Calculated properties

rearranged form of fluorinated monoclinic HfO2(-111), with F, then modified (O replaced by 2 F: 4.6 per nm²), recoil ejection of HfF4 from the surface, outward-normal kick to the whole HfF$_{4}$ group incl. shared ligands, 2 Hf-F and 2 F-Hf bonds to the surface, Hf 1.26 Å below the highest atom, 1.31 nm² cell, 0 K, single trajectory at 4.253 eV recoil
functional: r2SCAN molecular dynamics
remark: may be off, as the trajectory didn't conserve energy well
greatest force pulling the HfF4 back: 3.66 eV/Å
rise of the HfF4 at the greatest force: 0.39 Å
angle of its flight from the normal (as the HfF4 comes clear): 52 degrees
kinetic energy of its lateral motion (as the HfF4 comes clear): 0.34 eV
kinetic energy of its rotation and vibration (as the HfF4 comes clear): 0.27 eV
kinetic energy of the slab (as the HfF4 comes clear): 0.69 eV